crystal & symmetry & method & result \\
\hline
InAl2P2Sb & Imm2 & PBEsol & shear modulus (Hill average) 34.25 GPa; Young's modulus (Hill average) 87.92 GPa; Poisson's ratio (Hill average) 0.284; Vickers hardness (empirical estimate) 5.171 GPa; longitudinal speed of sound in a polycrystal 5.335 km/s \\
Ba$_2$Te$_2$Se$_3$S & No. 42 & PET-OMAD-S (machine-learned potential) & shear modulus (Hill average) 17.97 GPa; Young's modulus (Hill average) 46.59 GPa; highest zone-centre vibration of the computed cell 169.9 cm⁻¹; Poisson's ratio (Hill average) 0.296; longitudinal speed of sound in a polycrystal 3.323 km/s; transverse speed of sound in a polycrystal 1.788 km/s \\
LuHTeSe & Pm & PET-MAD-S 1.6+D3(BJ) (machine-learned potential) & shear modulus (Hill average) 19.87 GPa; Young's modulus (Hill average) 47.35 GPa; Poisson's ratio (Hill average) 0.192 \\
LiRhS$_2$ & No. 164 & PET-MAD-S 1.6+D3(BJ) (machine-learned potential) & shear modulus (Hill average) 43.18 GPa; Young's modulus (Hill average) 110.1 GPa; elastic constant C11 176.3 GPa; elastic constant C12 67.74 GPa; elastic constant C13 44.82 GPa; elastic constant C33 101.4 GPa \\